Simulation summary

Calculations on (cyclopentadienyl)tris(dimethylamido)hafnium adsorbed on a full inhibitor layer of butanal (bound by butanal → C4H8O*; 0.9 per nm²) on non-crystalline Si3N4 with 4.3 surface NH2 and 4.3 surface NH per square nanometer (cell footprint 1.16 nm²) with transition-state theory on r²SCAN+rVV10 (remark: not checked against measurements; one patch of a glass that a learned potential made; the slab has a lower form; with estimated vibrations) yield an Arrhenius activation energy for molecular desorption (250 °C) of 1.07 eV, a log10 of the attempt frequency for molecular desorption in s⁻¹ at 250 °C of 19.1, a 150 °C rate constant for desorption as the intact molecule, as log10(k/s⁻¹) of 6.4, a 250 °C rate constant for desorption as the intact molecule, as log10(k/s⁻¹) of 8.8 and a 350 °C rate constant for desorption as the intact molecule, as log10(k/s⁻¹) of 10.5.
With harmonic transition-state theory on r²SCAN+rVV10//rev-vdW-DF2, we obtain for hfac* + CH3CH2OH* → Hhfac* + CH3CH2O* on Rh(111) (Hhfac: hexafluoroacetylacetone (enol), hfac: hexafluoroacetylacetonate) (remark: the same calculation in rev-vdW-DF2 missed its lab check on barriers; a lower minimum lies just before the saddle; the slab's lower magnetic state isn't used) a log10 k_fwd (s⁻¹ per site, unit coverages) at 200 °C of 11.0, a log10 k_fwd (s⁻¹ per site, unit coverages) at 300 °C of 11.0 and a log10 k_fwd (s⁻¹ per site, unit coverages) at 400 °C of 11.0.
With rev-vdW-DF2, we obtain for an ordered monolayer of the phosphonic acid C4H11O3P (R-PO(OH)2 → RPO3H* + ½ H2, R = butyl) on bare (111)-oriented silver surface (remark: this kind of calculation missed its lab check) a coverage Γ of lowest E per molecule (tested at 3.47, 3.97 and 4.63) of 3.97 molecules/nm².
With LAK on r²SCAN geometries, we obtain for an O atom (bonded to 2 Ga and 1 Zn; 3.26 Å from the defect) at interstitial H (charge +1; as a hydroxyl; nearest metals In at 2.6 Å, In at 2.6 Å, In at 2.8 Å, Ga at 3.3 Å and In at 3.3 Å) in glassy InGaZnO4 (remark: such values missed their lab check; a learned potential made the glass) a ¹⁷O quadrupolar coupling constant C_Q of 5.58 MHz.